Calculated properties

When a Ta atom (bonded to 5 Cl, and to F of the surface) of intact adsorbed TaCl5 on α-cristobalite SiO2(101) surface with 4.9 F atoms per nm² (coverage 0.61 per nm²) is calculated with PBEsol ΔSCF on r2SCAN+rVV10 geometries (remark: its lab check passed, but had no case like this; its calibration, in a metal, may not carry over; less sure for a transition metal in a compound), the core-level Ta 4f7/2 binding energy (from the vacuum level of the adsorbate-free surface, calibrated to one measured line) is 32.67 eV. We ran r2SCAN-D4/SMD//B3LYP-D4 on the aqueous cleavage of the Si-O bond of Si(OSiH3)(OH)2-OSiH3 (a cluster model of SiO2) by H2O2 (keeping its O-O bond) (3 further explicit waters, etchant at 1 mol/L, an alternative to the lowest path found, associative path) (remark: this method missed its lab check) and found that its Gibbs energy barrier at 25 °C (largest rise from the reactants or any minimum reached first) is 77.5 kJ/mol. We ran rev-vdW-DF2 on the transition state for diffusion of H into the Si/Ti-terminated C54-TiSi2(131) surface (axes a < b < c, the most weakly bound atom of an adsorbed layer of 9.5 H atoms/nm² (7 per cell), with the others left on the surface, between its most stable site on the surface and that up to 2.15 Å deep) and found that its vibrational frequency of H in the fixed host (lower of two modes across the path) is 920 cm⁻¹ and its vibrational frequency of H in the fixed host (higher of two modes across the path) is 1434 cm⁻¹. We ran HISS on V_N near the Al2O3/Al0.25Ga0.75N(0001) interface (4.0 Å into the Al0.25Ga0.75N from interface 1, the Ga face, (0001), of Al0.25Ga0.75N against Al2O3) (remark: one site in one model; shallow levels aren't counted) and found that its stable charge with the Fermi level at the VBM of Al0.25Ga0.75N is 3 e and its stable charge with the Fermi level at the CBM of Al0.25Ga0.75N is -1 e. When Os on Ga's site in beta-Ga2O3 [C2/m] (charge +2, spin 3/2, on the Ga site with 6 O at a mean 2.00 Å, about Cs symmetry, nucleus: Ga with 4 O at 1.81 to 1.93 Å, 3.47 Å from the atom with the most spin, mean of 2 alike) is calculated with DD-PBE0 on HSE06 geometries, the quadrupole coupling eQVzz/h of ⁶⁹Ga is 29.8 MHz and the net spin on the atom (in its Voronoi cell) is 0.003 electrons. When the reaction Hf(N(CH3)2)2(NH3)(Cp)* → Hf(N(CH3)2)2(NH2)(Cp)* + H* on Hf/N-terminated HfN(100) is calculated with harmonic transition-state theory on rev-vdW-DF2 (remark: this method missed its lab check on barriers; the barrier may be too low, as DFT didn't follow the whole path), the log10 of the forward rate constant in s⁻¹ (200 °C) is 4.4, the log10 of the forward rate constant in s⁻¹ (300 °C) is 5.9, the log10 of the forward rate constant in s⁻¹ (400 °C) is 7.0 and the log10 of the backward rate constant in s⁻¹ (300 °C, per site at unit coverages) is -8.0. We ran rev-vdW-DF2 on Cl atom transfer from adsorbed AlCl2 to the Al-terminated NiAl(100) surface, leaving AlCl* (remark: this method puts whole depositions too far uphill) and found that its reaction energy (each species adsorbed separately) is -0.57 eV. We ran harmonic transition-state theory on rev-vdW-DF2 on the reaction Rh(C2H4)2(Cp)* → Rh(C2H4)2* + (Cp)* on Rh(111) precovered with 7.6 CO per nm² (1.57 nm² cell) (remark: this method missed its lab check on clean surfaces' barriers; DFT didn't follow the whole path; may be too fast, as any rise to the separated fragments isn't counted) and found that its log10 of the forward rate constant in s⁻¹ (200 °C) is 5.6, its log10 of the forward rate constant in s⁻¹ (300 °C) is 6.8 and its log10 of the forward rate constant in s⁻¹ (400 °C) is 7.6. When a Zn atom (with a share of the trapped electrons; neighbours O at 2.03, 2.05 and 2.05 Å; nearest metal Zn at 2.54 Å; 1.27 Å from the defect) at an O vacancy (charge 0; the missing O was bonded to 4 Zn; nearest metals Zn at 1.3 Å, Zn at 1.7 Å, Zn at 1.8 Å, Zn at 2.9 Å and Zn at 3.5 Å) in a-Ga-Zn-O (cation ratio Ga:Zn = 1:5) is calculated with HSE06 on r2SCAN geometries (remark: such values missed their lab check; a learned potential made the glass), the quadrupole coupling C_Q of ⁶⁷Zn is 16.6 MHz and the field-gradient asymmetry η is 0.57. When an isolated Au adatom at the B-type step (triangular microfacet) on Zr(0001) is calculated with RPBE (remark: the program warned about an electronic state; the slab's magnetism may be an artefact), the energy at the step's foot relative to the terrace is -0.163 eV. When an O atom (bonded to 1 Ga and 2 Zn at 1.87 to 1.99 Å) in a-Ga-Zn-O (cation ratio Ga:Zn = 1:1) (defect-free, quenched sample 5) is calculated with LAK on r2SCAN geometries (remark: such values missed their lab check; a learned potential made the glass), the quadrupole coupling C_Q of ¹⁷O is -4.13 MHz. When an O vacancy with added H near the GeO2/Ge(001) interface (0.4 Å into the amorphous GeO2 from interface 1) is calculated with HSE06 (remark: one site in one model; the passivant doesn't stay bonded at the defect), the net spin moment (charge state 0) is 1 μB, the length of the H atom's shortest bond, to O (charge state 0) is 0.979 Å, the intrinsic atomic orbital (IAO) charge of the H atom (charge state 0) is 0.38 e and the largest Hirshfeld spin of one atom, on Ge (charge state 0) is 0.45 μB. When a Si atom (in Cl3Si; bonded to 3 Cl, and to In of the surface) of the adsorbed product of the step Si2Cl6 → SiCl3* + SiCl3* (SiCl3 = trichlorosilyl) on clean InP(110) (coverage 0.68 per nm²) is calculated with r2SCAN on r2SCAN+rVV10 geometries (remark: the product may have lower forms), the Bader charge of Si (ground state) is 1.89 e, the Bader charge of Si (with the core hole, counting its charge) is 1.43 e and the adsorbate's gain of Bader electrons with the core hole (which overstates the charge transfer) is 0.46. When the band of the scissor of NH2 bonded to Ge (one mode per cell) at the reacting site after the step NH3(g) → NH2* + H* (at the two atoms of one dimer (bare Ge and bare Ge)) on otherwise H-covered Si(001)-2×1 (2.4 nm² cell) is calculated with PBEsol (remark: not checked against measurements; the product may have lower forms), the infrared intensity (per cell, field normal to the surface) is 3.0 km/mol. We ran CCSD(T) with measured sublimation enthalpies on tungsten deposition via W(CH3)6(g) → W(s) + 6 CH3(g) and found that its reaction enthalpy at 298 K is 6.26 eV. When a surface Y atom (bonded to 5 O, and to O of the adsorbate; 1.2 Å below the adsorbate-free surface's top heavy atom; one of 2 alike) beside intact adsorbed HCOOH on bare bixbyite Y2O3(111) (coverage 0.52 per nm²) is calculated with r2SCAN ΔSCF on r2SCAN+rVV10 geometries (remark: its lab check passed, but had no case like this; its calibration, in a metal, may not carry over; at best metastable, as a reacted form is lower; less sure for a transition metal in a compound), the core-level Y 3d5/2 binding energy (from the vacuum level of the adsorbate-free surface, calibrated to one measured line) is 160.97 eV.